r2SCAN+rVV10 run on BaAu₂GeSe₄ (I222) finished: bulk modulus = 34 GPa
r2SCAN+U run on ScTiO₃ (R-3) finished: bulk modulus = 195 GPa
r2SCAN+rVV10 run on MgSc₂O₄ (Imma) finished: bulk modulus = 167 GPa
r²SCAN run on Li₃LuCl₆ (C2) finished: bulk modulus = 20 GPa
r²SCAN run on Sc₂Hf₃Ge₄ (P2₁/c) finished: bulk modulus = 118 GPa
r²SCAN run on BaAu₃Zn₂ (P6/mmm) finished: bulk modulus = 80 GPa
r²SCAN run on HfTa₂AlC₂ (P6₃/mmc) finished: bulk modulus = 216 GPa
r2SCAN+U run on YAgCr₂O₈ (I-4) finished: bulk modulus = 105 GPa